First-principles data

monoclinic ordered CdSe₀.₂₅Te₀.₇₅ (Pm, #6) by PET-OMAD-S (machine-learned potential) => average volume per atom 33 A^3/atom
monoclinic Mg₂RuInGa₂ (C2/m, #12) by PBEsol+DMFT => largest lasting magnetic moment of any d shell in the paramagnetic regime 0.117 μ_B, largest instantaneous d-shell magnetic moment 1.391 μ_B, quasiparticle mass renormalization 1.093
wurtzite ZnSe (P63mc), +0.5% uniaxial strain along [11-20] by PBE0 => calculated band-gap energy 3.1 eV [measured: unstrained ZnSe (wurtzite, P63mc): band gap = 2.8 eV (0 K, direct)]
tetragonal Cr₃FeAl₄ (P4/mmm, #123) by AM05 (remark: not the ground state) => density of electronic states g(E) within roughly 0.2 eV on either side of the Fermi level 0.816 states/eV per atom, electron spin polarization in an energy window around E_F -31.97 %, maximum local spin moment 2.439 μ_B